At the DFT-PBE level, zinc germanium nitride (ZnGeN2) (R-3m, No. 166) shows an E_f of 0.24 eV atom⁻¹. At the PET-MAD-S 1.6 (machine-learned potential) level, MoNb2CN2 (P3m1, No. 156) shows an E_f of -0.90 eV atom⁻¹. At the PET-OMAD-S (machine-learned potential) level, SnPb2S2Se (I4/mmm) shows an E_f of -0.51 eV atom⁻¹. At the MACE-MPA-0 (machine-learned potential) level, Ru3Pt (P-6m2, No. 187) shows an E_f of 0.04 eV atom⁻¹. Measurements on LaSe (Fm-3m) find a formation enthalpy of -398.5 kJ/mol (298.15 K, derived from measured atomisation enthalpy, Knudsen effusion mass spectrometry). At the DFT-PBEsol level, rock-salt lanthanum monoselenide (Fm-3m, No. 225) shows an E_f of -2.03 eV atom⁻¹. At the DFT-PBEsol level, ZrTi2C3 (I4/mmm, No. 139) shows an E_f of -0.85 eV atom⁻¹. At the DFT-PBEsol level, magnesium germanium nitride (MgGeN2) (R-3m, No. 166) shows an E_f of -0.51 eV atom⁻¹. At the DFT-PBEsol level, Zn3Li (P6_3/mmc, No. 194) shows an E_f of -0.15 eV atom⁻¹. According to DFT (LDA), HfSiC2 (P3m1, No. 156) has an E_f of -0.04 eV atom⁻¹. At the DFT-PBEsol level, Cu2Ru (I4/mmm, No. 139) shows an E_f of 0.24 eV atom⁻¹. When AuAl2 (Fm-3m) is measured, the formation enthalpy is -30.2 kcal/mol (298 K). At the DFT-PBE level, purple plague (AuAl2) (Fm-3m) shows an E_f of -0.43 eV atom⁻¹. According to DFT-PBEsol, cubic lanthanum trihydride has an E_f of -0.65 eV atom⁻¹. Measurements on ZnSe (F-43m) find a formation enthalpy of -163 kJ/mol, or -0.8447 eV/atom (298 K). According to MACE-MPA-0 (machine-learned potential), zinc selenide (ZnSe) (P6_3/mmc, No. 194) has an E_f of -0.41 eV atom⁻¹. According to DFT (LDA), YScN2 (R3m, No. 160) (remark: doubtful: it includes the strain energy of another functional's geometry) has an E_f of -1.87 eV atom⁻¹. According to DFT-r2SCAN, GeC7 (P-43m, No. 215) (remark: doubtful: it includes the strain energy of another functional's geometry) has an E_f of 0.72 eV atom⁻¹. At the PET-OMat-S (machine-learned potential) level, SiSn (P-6m2, No. 187) shows an E_f of 0.13 eV atom⁻¹. At the DFT-r2SCAN level, NaLi2As (Fm-3m) shows an E_f of -0.71 eV atom⁻¹. According to DFT-PBEsol, InBNAs (R3m, No. 160) has an E_f of -0.13 eV atom⁻¹. At the DFT-r2SCAN level, CoNiSi2 (P4/mmm, No. 123) (remark: doubtful: it includes the strain energy of another functional's geometry) shows an E_f of -0.26 eV atom⁻¹. According to DFT-PBEsol, SnInNb6 (Pm-3, No. 200) has an E_f of -0.12 eV atom⁻¹. Experimentally, ZnS (F-43m) has a formation enthalpy of -203 kJ/mol (β). According to DFT-PBEsol, zinc-blende ZnS has an E_f of -0.82 eV atom⁻¹. According to DFT-PBEsol, NbTiMo2 (Fm-3m) has an E_f of -0.10 eV atom⁻¹. According to DFT-PBEsol, GaInTe2 (P4/mmm, No. 123) has an E_f of -0.24 eV atom⁻¹. According to DFT-PBEsol, MgCd3Ag4 (Im-3m) has an E_f of -0.12 eV atom⁻¹. At the DFT-r2SCAN level, MoTiC (I-4m2, No. 119) shows an E_f of -0.47 eV atom⁻¹. According to r²SCAN+rVV10, IrAl2 (P4/mmm, No. 123) (remark: doubtful: it includes the strain energy of another functional's geometry) has an E_f of -0.70 eV atom⁻¹. According to rSCAN, RhCu3 (Pm-3m, No. 221) (remark: doubtful: it includes the strain energy of another functional's geometry) has an E_f of 0.04 eV atom⁻¹. At the DFT-PBEsol level, HfTaN (P4/nmm, No. 129) shows an E_f of -0.86 eV atom⁻¹. At the DFT (LDA) level, lithium indium oxide (LiInO2) (I4_1/amd, No. 141) (remark: doubtful: it includes the strain energy of another functional's geometry) shows an E_f of -2.03 eV atom⁻¹. At the LAK level, InGa3Sb4 (P-4m2) shows an E_f of -0.29 eV atom⁻¹. At the PET-MAD-S 1.6 (machine-learned potential) level, CdSrSi (P-6m2, No. 187) shows an E_f of -0.41 eV atom⁻¹. At the DFT-r2SCAN level, potassium lanthanum sulfide (KLaS2) (R-3m, No. 166) (remark: doubtful: it includes the strain energy of another functional's geometry) shows an E_f of -2.22 eV atom⁻¹.